Simulation summary

compound  space group  system  functional  DOS within ~0.4 eV of EF [states/eV per atom]
tetragonal V2Te  P4/nmm  sulfur-on-tellurium substitution (S_Te), 1 out of 8  LDA (VWN)  0.846
hexagonal Pt2B  P6_3/mmc  antimony-on-platinum substitution (Sb_Pt), 1 out of 16  DFT-PBEsol  0.397
Mg2YAg  F-43m  -  HSE12s  0.516
rhombohedral AgCu8Se6  R-3  neutral interstitial copper (Cu_i), 30-atom supercell  r2SCAN+SOC  0.485